bixbyite In2O3 in Ia-3, N on O's site next to Zn on In's site, charge -1, spin 1/2, on the In site with 6 O at a mean 2.19 Å, about C1 symmetry, nucleus: O with 1 Zn at 2.07 Å and 3 In at 2.18 to 2.24 Å, 2.92 Å from the atom with the most spin / DD-PBE0 on HSE06 geometries / ¹⁷O hyperfine coupling (Axx + Ayy + Azz)/3: -9.73 MHz / axial component of the ¹⁷O hyperfine tensor, (A∥ − A_iso)/2: -4.86 MHz / CQ(¹⁷O): 1.74 MHz / N↑ − N↓ in the atom's Voronoi cell: 0.025 electrons
the gas-phase abstraction Ru(CH2CHCHCH2)(PhEt) + NH2 → Ru(cyclo[C(CHCH3)CHCHCHCHCH])(CH2CHCHCH2) + NH3, PhEt: ethylbenzene / PW6B95-D3(BJ)//ωB97X-D3(BJ) (remark: the same calculation in ωB97M-V missed its lab check on activation energies) / activation enthalpy at 298 K relative to the separated reactants on the doublet surface: 8.3 kJ/mol